{"compound": "cubic zirconium pyrovanadate", "space_group": "Pa-3", "observed": "optical gap = 2.05 eV (ceramic, 298 K, UV-vis absorption)", "method": "HSE", "computed bandgap energy [eV]": 4.05}
{"compound": "YAgSnSe3", "space_group": "P3m1", "method": "HSE", "computed bandgap energy [eV]": 1.52}
{"compound": "CrTiO2N", "space_group": "P-1", "method": "r²SCAN", "computed bandgap energy [eV]": 1.68}
{"compound": "W2TeSeS2", "space_group": "Cm", "method": "DD-r2SCANH with spin-orbit coupling", "computed bandgap energy [eV]": 1.28}
{"compound": "chalcopyrite AISe", "observed": "band gap = 1.24 eV (chalcopyrite, 300 K)", "method": "DD-RSH-CAM with spin-orbit coupling", "computed bandgap energy [eV]": 1.23}
{"compound": "germanium(IV) oxide", "space_group": "P2/m", "observed": "GeO2 (rutile, P42/mnm): band gap = 4.68 eV", "method": "HSE", "computed bandgap energy [eV]": 4.06}
{"compound": "Li2NiSnO4", "space_group": "P2/m", "method": "HSE", "computed bandgap energy [eV]": 3.80}
{"compound": "ThSi3O8", "space_group": "C2/m", "method": "HSE", "computed bandgap energy [eV]": 6.25}
{"compound": "BeSiAs2", "space_group": "P-42c", "method": "DD-RSH-CAM with spin-orbit coupling", "computed bandgap energy [eV]": 1.40}
{"compound": "BaMg(O2)2", "space_group": "P4/mmm", "method": "HSE", "computed bandgap energy [eV]": 2.68}
{"compound": "Sr2SiO4", "space_group": "Pnma", "method": "HSE", "computed bandgap energy [eV]": 5.20}
{"compound": "Sn5O9", "space_group": "P2/m", "method": "HSE", "computed bandgap energy [eV]": 0.90}